First-principles data

Formula  Symmetry  Case  measured  Method  Remark  Theoretical band gap [eV]
Ti-Nb-Mo-Ni compound Ti2Nb2MoNi  P4mm  -  -  DFT-r2SCAN  -  0.0
KCaBrI2  P21/m  (010) surface, 9.2 Å film  -  HISS+SOC  -  4.9
AgGaS2O8  C2/m  -  -  DFT-HSE06  -  5.0
Ge3Te4  C2/m  -  -  DFT-HSE06  -  0.0
Ni-Al compound Ni4Al  I4/m  -  -  DFT-HSE06  -  0.0
vanadium monoboride (VB)  I41/amd  (110) surface, 4.2 Å film  bulk VB (Cmcm): band gap = 0 eV (metallic, no gap)  DFT-r2SCAN  -  0.0
InGaAsSb(010) surface  Cm  8.6 Å film  -  sX-LDA  -  1.2
AgIn5Sb (silver indium antimonide)  I4mm  (100) surface, 4.9 Å film  -  DFT-r2SCAN  -  0.0
LiFeO3 (lithium iron oxide)  Pnna  (100) surface, 4.8 Å film  -  DFT-PBEsol  not the ground state  0.0
BaSn2Te3 (barium tin telluride)  P-1  (010) surface, 14.0 Å film  -  HSE12s  -  1.2
AuAgSb (gold silver antimonide)  F-43m  (110) surface, 4.5 Å film  -  DFT-HSE06  -  0.0
gallium(I) chloride (GaCl)  C2/m  nanosheet, 3 layers  -  HSE06+D3  -  1.4
monoclinic barium bismuth oxide  C2/m  -  -  DFT-HSE06  -  0.6
Pb3CdS2Se2(10-10) surface  R-3m  6.0 Å film  -  r2SCAN+rVV10  -  0.6
niobium(IV) oxide (NbO2)  P21/c  (001) surface, 10.1 Å film  bulk NbO2 (I41/a): band gap = 0.88 eV  vdW-DF-cx  -  0.4
Ba2AuS2Cl  C2/m  -  -  B3PW91  doubtful: the cells may differ in a second way, such as a distortion that only some of them made, so their differences needn't come from the stated change  3.8